PBE gives Cd substituting for Bi (site 2 of 2) in Bi2VAsO8 [C2] (1 in 4) a substitution energy of 2.00 eV.

PBE gives substitutional Sb on the Te site (site 3 of 4) in WMoTe<sub>4</sub> [P-3m1] (site fraction 1/24) (remark: doubtful: it includes the strain energy of another functional's geometry) a substitution energy of 1.22 eV.

SevenNet-0 (machine-learned potential) predicts that substitutional Zn on the Ni site in LaNiBN [P4/nmm] (site fraction 1/8) has a substitution energy of 0.51 eV.

r²SCAN predicts that substitutional Br on the Te site in rock-salt LaTe (site fraction 1/16) has a substitution energy of 0.68 eV.

MACE-MPA-0+D3(BJ) (machine-learned potential) gives substitutional Hg on the Al site (site 1 of 4) in Al4TeSeS2 [P3m1] (1 out of 16) a substitution energy of 1.04 eV.

PET-OMat-S (machine-learned potential) gives substitutional Ga on the Si site in MoSiC<sub>2</sub> [P6<sub>3</sub>mc] (site fraction 1/8) a substitution energy of 1.37 eV.

LDA gives substitutional In on the Mo site in WMoS<sub>4</sub> [P-6m2] (site fraction 1/4) (remark: doubtful: it includes the strain energy of another functional's geometry) a substitution energy of 5.92 eV.

SevenNet-l3i5 (machine-learned potential) gives substitutional O on the N site (site 6 of 8) in GeSi<sub>5</sub>N<sub>8</sub> [Pm] (site fraction 1/16) a substitution energy of -0.85 eV.

PBE gives substitutional Be on the Ga site in Ti<sub>2</sub>GaAs<sub>3</sub> [P-6m2] (site fraction 1/4) a substitution energy of 0.46 eV.

vdW-DF-C09 predicts that substitutional Zr on the Nb site in TiNbSi<sub>4</sub> [F222] (site fraction 1/6) (remark: doubtful: it includes the strain energy of another functional's geometry) has a substitution energy of 0.06 eV.

SevenNet-l3i5 (machine-learned potential) predicts that substitutional Cl on the S site (next to 3 Ta) in TaMoS<sub>2</sub>Se<sub>2</sub> [P3m1] (site fraction 1/8) (remark: doubtful: it includes the strain energy of another functional's geometry) has a substitution energy of -0.22 eV.

PBE+D3(BJ) gives substitutional Sc on the Ti site in Hf<sub>2</sub>TiSe<sub>6</sub> [P-3m1] (site fraction 1/4) a substitution energy of -0.84 eV.

PBE+D3(BJ) gives substitutional Sb on the Nb site in NbWS<sub>2</sub>Se<sub>2</sub> [P3m1] (site fraction 1/4) a substitution energy of 4.24 eV.

LDA gives Sb substituting for Bi in IrInBi [F-43m] (1 in 8) a substitution energy of -0.49 eV.

PBEsol predicts that substitutional As on the Se site in rock-salt PbSe [Fm-3m] (site fraction 1/16) has a substitution energy of 1.57 eV.

LAK predicts that substitutional Nb on the W site in WMoO<sub>6</sub> [P4mm] (site fraction 1/4) (remark: doubtful: it includes the strain energy of another functional's geometry) has a substitution energy of -0.08 eV.

PET-OMat-S+D3(BJ) (machine-learned potential) gives substitutional Sn on the In site in chalcopyrite AgInSe<sub>2</sub> (site fraction 1/8) a substitution energy of 0.75 eV.

PBEsol gives substitutional Sn on the Sb site in Cu<sub>2</sub>Sb [P4/nmm] (site fraction 1/8) a substitution energy of -0.07 eV.

PET-OMat-S (machine-learned potential) gives B substituting for C (site 2 of 2) in Ta2NbC3 [C2/m] (1 in 15) a substitution energy of -0.04 eV.

PBEsol gives substitutional C on the N site (next to 3 Al and 3 Sc) in YScAlN<sub>3</sub> [P3m1] (site fraction 1/12) (remark: doubtful: it includes the strain energy of another functional's geometry) a substitution energy of 3.89 eV.

LDA gives substitutional Bi on the Sb site in Sb<sub>2</sub>AsPO<sub>10</sub> [C2] (site fraction 1/4) (remark: doubtful: it includes the strain energy of another functional's geometry) a substitution energy of 2.23 eV.

PBEsol predicts that P substituting for C (site 1 of 2) in TaC [P63mc] (1 in 16) (remark: doubtful: it includes the strain energy of another functional's geometry) has a substitution energy of 0.99 eV.

PBEsol predicts that substitutional P on the Ge site in B20 RuGe [P2<sub>1</sub>3] (site fraction 1/16) has a substitution energy of -0.35 eV.

PBEsol gives substitutional Zn on the In site in InI [C2/c] (site fraction 1/14) a substitution energy of 1.18 eV.

MACE-MPA-0 (machine-learned potential) predicts that substitutional P on the Se site (site 2 of 3) in ZrPt<sub>2</sub>Se<sub>6</sub> [P-3m1] (site fraction 1/24) (remark: doubtful: it includes the strain energy of another functional's geometry) has a substitution energy of 0.56 eV.

PBEsol gives substitutional Mg on the Na site (11-fold site) in hexagonal Na<sub>3</sub>Sb [P6<sub>3</sub>/mmc] (site fraction 1/18) a substitution energy of 0.99 eV.

PBE predicts that substitutional C on the N site in rock-salt HfN (site fraction 1/16) has a substitution energy of 0.95 eV.

PBE gives substitutional Al on the Sn site (site 2 of 2) in Sn<sub>2</sub>GeSiO<sub>8</sub> [Cmm2] (site fraction 1/4) (remark: doubtful) a substitution energy of -2.13 eV.

WC gives substitutional Pt on the Co site in NbCoSn [I-4m2] ((001)-oriented, in-plane biaxial strain of -1.5%, 1 of 8 sites doped) (remark: doubtful: it includes the strain energy of another functional's geometry) a substitution energy of 0.35 eV.

PET-OMAD-S (machine-learned potential) gives N substituting for C (site 3 of 5) in SnSi4C5 [P3m1] (1 in 20) a substitution energy of -1.31 eV.

WC predicts that substitutional Hf on the Y site in YRu<sub>2</sub>Si<sub>2</sub> [I4/mmm] (site fraction 1/5) (remark: doubtful: it includes the strain energy of another functional's geometry) has a substitution energy of 1.00 eV.

PBE predicts that substitutional Zn on the Pt site in orthorhombic PtSi (site fraction 1/16) (remark: doubtful) has a substitution energy of 2.15 eV.